Calculated properties

Crystal	Case	Theory	Remark	Result
gas-phase reaction Ga(nPr)Cl2 → GaCl2 + nPr	-	PBE0-D3(BJ)	not checked against measurements	DH_298 (bond dissociation enthalpy) 291.0 kJ mol⁻¹; entropy of reaction, ΔS_rxn (T = 298 K, P = 1 bar) 183 J/(mol K)
neutral V atom interacting with a neutral Ta atom in vacuum	lowest electronic state found, head-on collision, vs. center-of-mass energy	scalar-relativistic CCSD(T)	not checked against measurements; lacks spin-orbit coupling, which matters here	distance of closest approach at 30 eV 1.253 Å
low-density non-crystalline InGaZnO4 (mass density 5.53 g/cm³)	O atom (bonded to 2 Ga and 2 Zn; to 2 Ga and 1 Zn without the defect; 3.15 Å from the defect) at interstitial H (charge +1; as a hydroxyl; nearest metals Zn at 2.5 Å, Ga at 2.5 Å, Zn at 2.5 Å, Ga at 2.7 Å and Zn at 3.0 Å)	r²SCAN	such values missed their lab check; a learned potential made the glass; the sign means little, as η is near 1	NQCC C_Q for ¹⁷O 4.15 MHz; electric-field-gradient (EFG) asymmetry η 0.94
H-terminated Si0.5Ge0.5(100)-(2×1) with one H per dimer atom	reaction Si-H* + Ti(OiPr)4 → Si-Ti(OiPr)3* + iPrOH (ligand exchange on a hydrogen-ended surface), A = 1.22 nm² per surface cell	ωB97M-V//r²SCAN+rVV10	not checked against measurements; one random arrangement of the alloy	energy of adsorption before reaction, with negative values for bound states -0.97 eV; E(separated products) − E(separated reactants) 0.33 eV; reaction energy ΔE, separated reactants → adsorbed products (before desorption) -0.13 eV; desorption energy E_des (gaseous product) 0.46 eV
amorphous In-Ga oxide (In:Ga = 3:1)	In atom (with a share of the trapped electrons; neighbours O at 2.11, 2.13, 2.23, 2.31 and 2.38 Å; nearest metal Ga at 2.78 Å; 1.95 Å from the defect) at an O vacancy (charge 0; the missing O was bonded to 2 In and 1 Ga; nearest metals Ga at 1.6 Å, In at 2.0 Å, In at 2.6 Å, In at 2.9 Å and In at 3.7 Å)	r²SCAN	not checked against measurements; a learned potential made the glass; with the core hole its sign may differ	In 1s XPS binding energy shift (initial-state approximation) referenced to the mean of all In sites in the defect-free film 0.13 eV; initial-state chemical shift of the In 1s XPS binding energy from the same atom's defect-free value 0.20 eV
adsorption system of SiF2 on hydroxylated Al2O3(0001) (α phase), 15.3 bridging OH nm^-2	molecular adsorption, coverage 0.73 nm⁻²	HSE06-D3//r²SCAN+rVV10	not checked against measurements	adsorption energy E_ads (negative = exothermic) -1.56 eV
gaseous Ir(SiH3)(CO)	name: carbonyl(silyl)iridium	PBE0-D3(BJ)//ωB97X-D3(BJ)	not checked against measurements; includes a large, rough spin-orbit shift	EA_adiab 2.04 eV
Sn_Si defect 0.6 Å beneath the Co/Si-terminated (100) surface of CoSi	Sn does not stay on-site when relaxed	r²SCAN+rVV10 on rescaled rev-vdW-DF2 geometries	the same calculation in rev-vdW-DF2 missed its lab check on pure metals; the slab may have a lower magnetic state	E_segr from a like site at 4.4 Å depth to this site (negative if exothermic) -1.66 eV
H2Se/hydroxylated m-ZrO2(-111), bridging OH density 4.5 nm⁻²	molecular adsorption, coverage 0.75 nm⁻²	ωB97M-V//r²SCAN+rVV10	not checked against measurements; at best metastable, as a reacted form is lower in r2SCAN+rVV10	adsorption energy E_ads (negative = exothermic) -0.67 eV
amorphous phase of In-Ga-Zn-O with 3:1:1 cation stoichiometry	O atom (bonded to 3 In; 2.94 Å from the defect) at an O vacancy (charge +2; the missing O was bonded to 3 In; nearest metals In at 2.2 Å, In at 2.2 Å, In at 2.7 Å, In at 3.4 Å and In at 3.6 Å)	r²SCAN	such values missed their lab check; a learned potential made the glass; includes a lasting rearrangement of the glass	NQCC C_Q for ¹⁷O 3.60 MHz; electric-field-gradient (EFG) asymmetry η 0.47
gas-phase reaction VCp2 + HF → VCpF + CpH	-	transition-state theory on CCSD(T)//PBE0-D3(BJ)	not checked against measurements; the saddle lies below the separated products; the barrier from the reactants' complex may be much higher	log10 k_eff (s⁻¹) per molecule at 100 Pa co-reactant pressure and 200 °C -4.6; log10 k_eff (s⁻¹) per molecule at 100 Pa co-reactant pressure and 300 °C -3.0; log10 k_eff (s⁻¹) per molecule at 100 Pa co-reactant pressure and 400 °C -1.9
Al(CH3CH(CH2)CH3)(Me-amd) adsorbed on Al/Ni-terminated NiAl(110)	Me-amd: N,N'-dimethylacetamidinate	optB88-vdW//rev-vdW-DF2	the same calculation in rev-vdW-DF2 missed its lab check	ΔE_form (ref. Al(s), CH4(g), NH3(g), H2(g)) 3.82 eV
the reaction CH2C* → CH2* + C* on Si-terminated ZrSi2(021) (axes c < a < b)	-	optB88-vdW//rev-vdW-DF2	the same calculation in rev-vdW-DF2 missed its lab check	reaction barrier measured from the adsorbed reactant 1.43 eV
α-quartz SiO2(10-10) with 7.6 vicinal silanols per nm²	etch step (*O)3Si(OH) + HF(g) + NH3(g) → (*O)2SiF(OH) + *OH + NH3(g) (HF breaking the Si-O back bond, with NH3 as the proton's relay), 1.31 nm² cell	HSE06-D3(BJ)//r²SCAN+rVV10 with a ωB97M-V cluster correction	r2SCAN+rVV10 missed its lab check on barriers	activation energy E_a with respect to the adsorbed reactant state 1.46 eV; barrier height relative to the separated reactants 0.25 eV; reverse barrier from the adsorbed products 0.27 eV
neutral Ti atom interacting with a neutral Re atom in vacuum	lowest electronic state found, relative to the separated-atom limit	scalar-relativistic LDA	not checked against measurements	interaction energy ΔE_int at 0.3 Å 9228.4 eV; interaction energy ΔE_int at 0.35 Å 6158.4 eV; interaction energy ΔE_int at 0.4 Å 4204.6 eV; interaction energy ΔE_int at 0.45 Å 2934.7 eV; interaction energy ΔE_int at 0.5 Å 2101.2 eV; interaction energy ΔE_int at 0.6 Å 1145.3 eV
fully H-covered Si(111) surface (one terminal H per first-layer Si)	band of the Mo-Cl stretch of Cl bonded to Mo (mixed with the skeletal bend at Mo bonded to Cl, two O and Si; one mode per cell) at the reacting site after the step Si-H* + MoO2Cl2 → Si-MoO2Cl* + HCl, in-plane cell area of 1.2 nm²	rev-vdW-DF2	not checked against measurements; the product may have lower forms	infrared intensity per cell for polarization perpendicular to the surface 14 km/mol